Simulation summary

## KI [Fm-3m], at 4 GPa
DFT-r2SCAN results
T_m: 1317 K
measured: KI (Fm-3m) at ambient pressure: melting point = 954.15 K

## Ni2Co5Fe7 [Cmmm, No. 65], shear strain of +6.75% between the [100] and [001] directions
MEAM (force field) results
strain energy per atom: 24.59 meV atom⁻¹
τ: 10.04 GPa

## V3WO8 [C2/m, No. 12]
BLYP results
DOS within ~0.4 eV of E_F: 0.511 states/eV per atom
spin polarization around the Fermi energy: 79.75 %
maximum spin magnetic moment on a single atom: 1.521 Bohr magnetons

## AlGa2Sc3N6 [P3m1, No. 156], ε_biax = -1.5% in the (0001) plane
DFT-PBE results
strain energy per atom: 4.763 meV atom⁻¹
⟨σ_∥⟩ (tension positive): -3.991 GPa